Calculated properties

Within DFT-r2SCAN, Sc3Pt4Ge4 [Immm] is found to have a Fermi-level DOS projected onto Sc 3d orbitals (per eV per Sc atom) of 0.61, a Fermi-level DOS projected onto Pt 5d orbitals (per eV per Pt atom) of 0.19, a Fermi-level DOS projected onto Ge 4s orbitals (per eV per Ge atom) of 0.012 and a Fermi-level DOS projected onto Ge 4p orbitals (per eV per Ge atom) of 0.22.
Within DFT-r2SCAN, ScIrPtIn [I-4m2] is found to have a Fermi-level DOS projected onto Sc 3d orbitals (per eV per Sc atom) of 0.31, a Fermi-level DOS projected onto Ir 5d orbitals (per eV per Ir atom) of 0.19, a Fermi-level DOS projected onto Pt 5d orbitals (per eV per Pt atom) of 0.10, a Fermi-level DOS projected onto In 5s orbitals (per eV per In atom) of 0.028 and a Fermi-level DOS projected onto In 5p orbitals (per eV per In atom) of 0.22.
Within DFT-r2SCAN, AgZn6Ga2 [Immm] is found to have a Fermi-level DOS projected onto Ag 4d orbitals (per eV per Ag atom) of 0.037, a Fermi-level DOS projected onto Zn 3d orbitals (per eV per Zn atom) of 0.007, a Fermi-level DOS projected onto Ga 4s orbitals (per eV per Ga atom) of 0.044 and a Fermi-level DOS projected onto Ga 4p orbitals (per eV per Ga atom) of 0.40.
Within DFT-r2SCAN, ZrNi2 [Cmcm] is found to have a Fermi-level DOS projected onto Zr 4d orbitals (per eV per Zr atom) of 0.94 and a Fermi-level DOS projected onto Ni 3d orbitals (per eV per Ni atom) of 0.51.
Within DFT-r2SCAN, Sr2Ni3AgAs4 [P-4m2] is found to have a Fermi-level DOS projected onto Sr 4d orbitals (per eV per Sr atom) of 0.16, a Fermi-level DOS projected onto Ni 3d orbitals (per eV per Ni atom) of 0.56, a Fermi-level DOS projected onto Ag 4d orbitals (per eV per Ag atom) of 0.084, a Fermi-level DOS projected onto As 4s orbitals (per eV per As atom) of 0.027 and a Fermi-level DOS projected onto As 4p orbitals (per eV per As atom) of 0.29.
Sn3BiAs4 [Cmmm] was studied in r2SCAN+rVV10, where its Fermi-level DOS projected onto Sn 5s orbitals (per eV per Sn atom) equals 0.15, its Fermi-level DOS projected onto Sn 5p orbitals (per eV per Sn atom) equals 0.18, its Fermi-level DOS projected onto Bi 6s orbitals (per eV per Bi atom) equals 0.058, its Fermi-level DOS projected onto Bi 6p orbitals (per eV per Bi atom) equals 0.31, its Fermi-level DOS projected onto As 4s orbitals (per eV per As atom) equals 0.025 and its Fermi-level DOS projected onto As 4p orbitals (per eV per As atom) equals 0.34.
MnCoGa2 [P4/mmm] was studied in DFT-r2SCAN, where its Fermi-level DOS projected onto Mn 3d orbitals (per eV per Mn atom) equals 0.50, its Fermi-level DOS projected onto Co 3d orbitals (per eV per Co atom) equals 0.61, its Fermi-level DOS projected onto Ga 4s orbitals (per eV per Ga atom) equals 0.017 and its Fermi-level DOS projected onto Ga 4p orbitals (per eV per Ga atom) equals 0.17.
Within DFT-r2SCAN, C14 TmMg2 is found to have a Fermi-level DOS projected onto Tm 5d orbitals (per eV per Tm atom) of 1.56.
Within DFT-r2SCAN, ScCoCu [Imma] is found to have a Fermi-level DOS projected onto Sc 3d orbitals (per eV per Sc atom) of 0.60, a Fermi-level DOS projected onto Co 3d orbitals (per eV per Co atom) of 0.37 and a Fermi-level DOS projected onto Cu 3d orbitals (per eV per Cu atom) of 0.094.
Within DFT-r2SCAN, Hf2Ta4C3P3 [C2/c] is found to have a Fermi-level DOS projected onto Hf 5d orbitals (per eV per Hf atom) of 0.27, a Fermi-level DOS projected onto Ta 5d orbitals (per eV per Ta atom) of 0.42, a Fermi-level DOS projected onto C 2p orbitals (per eV per C atom) of 0.055 and a Fermi-level DOS projected onto P 3p orbitals (per eV per P atom) of 0.074.
Dy3Ni6Si2 [Im-3m] was studied in DFT-r2SCAN, where its Fermi-level DOS projected onto Dy 5d orbitals (per eV per Dy atom) equals 0.18, its Fermi-level DOS projected onto Ni 3d orbitals (per eV per Ni atom) equals 0.26 and its Fermi-level DOS projected onto Si 3p orbitals (per eV per Si atom) equals 0.25.
Ac2Rh [R-3m] was studied in r2SCAN+rVV10, where its Fermi-level DOS projected onto Ac 6d orbitals (per eV per Ac atom) equals 0.81, its Fermi-level DOS projected onto Ac 5f orbitals (per eV per Ac atom) equals 0.11 and its Fermi-level DOS projected onto Rh 4d orbitals (per eV per Rh atom) equals 0.096.
Within DFT-r2SCAN, Sc6Fe [Pnma] is found to have a Fermi-level DOS projected onto Sc 3d orbitals (per eV per Sc atom) of 0.72 and a Fermi-level DOS projected onto Fe 3d orbitals (per eV per Fe atom) of 0.28.
DyZnAl [P6_3/mmc] was studied in DFT-r2SCAN, where its Fermi-level DOS projected onto Dy 5d orbitals (per eV per Dy atom) equals 1.23, its Fermi-level DOS projected onto Zn 3d orbitals (per eV per Zn atom) equals 0.026 and its Fermi-level DOS projected onto Al 3p orbitals (per eV per Al atom) equals 0.42.
TaNb2W [P4/mmm] was studied in DFT-r2SCAN, where its Fermi-level DOS projected onto Ta 5d orbitals (per eV per Ta atom) equals 1.14, its Fermi-level DOS projected onto Nb 4d orbitals (per eV per Nb atom) equals 0.92 and its Fermi-level DOS projected onto W 5d orbitals (per eV per W atom) equals 0.74.
La2Pd2Pt5Sb [P4/mbm] was studied in DFT-r2SCAN, where its Fermi-level DOS projected onto La 5d orbitals (per eV per La atom) equals 0.15, its Fermi-level DOS projected onto La 4f orbitals (per eV per La atom) equals 0.020, its Fermi-level DOS projected onto Pd 4d orbitals (per eV per Pd atom) equals 0.11, its Fermi-level DOS projected onto Pt 5d orbitals (per eV per Pt atom) equals 0.28, its Fermi-level DOS projected onto Sb 5s orbitals (per eV per Sb atom) equals 0.039 and its Fermi-level DOS projected onto Sb 5p orbitals (per eV per Sb atom) equals 0.33.
Within DFT-r2SCAN, Ta5Cr [C2/m] is found to have a Fermi-level DOS projected onto Ta 5d orbitals (per eV per Ta atom) of 0.90 and a Fermi-level DOS projected onto Cr 3d orbitals (per eV per Cr atom) of 1.11.
Within DFT-r2SCAN, Y4PS3 [Pm-3m] is found to have a Fermi-level DOS projected onto Y 4d orbitals (per eV per Y atom) of 0.63, a Fermi-level DOS projected onto P 3p orbitals (per eV per P atom) of 0.10 and a Fermi-level DOS projected onto S 3p orbitals (per eV per S atom) of 0.068.
Mg2Co3Ge [P6_3/mmc] was studied in DFT-r2SCAN, where its Fermi-level DOS projected onto Co 3d orbitals (per eV per Co atom) equals 1.08, its Fermi-level DOS projected onto Ge 4s orbitals (per eV per Ge atom) equals 0.014 and its Fermi-level DOS projected onto Ge 4p orbitals (per eV per Ge atom) equals 0.37.
Within DFT-r2SCAN, Sr3PtGa3 [C2/m] is found to have a Fermi-level DOS projected onto Sr 4d orbitals (per eV per Sr atom) of 0.37, a Fermi-level DOS projected onto Pt 5d orbitals (per eV per Pt atom) of 0.21, a Fermi-level DOS projected onto Ga 4s orbitals (per eV per Ga atom) of 0.024 and a Fermi-level DOS projected onto Ga 4p orbitals (per eV per Ga atom) of 0.57.
Zr6Fe2Cu [Immm] was studied in DFT-r2SCAN, where its Fermi-level DOS projected onto Zr 4d orbitals (per eV per Zr atom) equals 0.79, its Fermi-level DOS projected onto Fe 3d orbitals (per eV per Fe atom) equals 0.50 and its Fermi-level DOS projected onto Cu 3d orbitals (per eV per Cu atom) equals 0.14.
Y2Ni3Al5 [Cmc2_1] was studied in DFT-r2SCAN, where its Fermi-level DOS projected onto Y 4d orbitals (per eV per Y atom) equals 0.61, its Fermi-level DOS projected onto Ni 3d orbitals (per eV per Ni atom) equals 0.36 and its Fermi-level DOS projected onto Al 3p orbitals (per eV per Al atom) equals 0.33.
Within DFT-r2SCAN, RuZn2Ga [P2_1/m] is found to have a Fermi-level DOS projected onto Ru 4d orbitals (per eV per Ru atom) of 0.51, a Fermi-level DOS projected onto Zn 3d orbitals (per eV per Zn atom) of 0.010, a Fermi-level DOS projected onto Ga 4s orbitals (per eV per Ga atom) of 0.033 and a Fermi-level DOS projected onto Ga 4p orbitals (per eV per Ga atom) of 0.22.
Within DFT-r2SCAN, scandium disilicide [C2/m] is found to have a Fermi-level DOS projected onto Sc 3d orbitals (per eV per Sc atom) of 0.46 and a Fermi-level DOS projected onto Si 3p orbitals (per eV per Si atom) of 0.10.